Simulation summary

With r2SCAN, we obtain for monoclinic Ca2AgCuS4 [C2/m, no. 12] a ΔEf of -1.2 eV per atom.